First-principles data

rhombohedral PbGeS$_2$O$_8$ (R-3m, no. 166), on the lattice of BaGeS2O8 | mBJ | calculated direct gap E$_g$,dir 4.261 eV
monoclinic La$_2$Pd$_2$Au$_3$ (C2/m, no. 12) | MACE-MPA-0 (machine-learned potential) | mean atomic volume 22 Å3/atom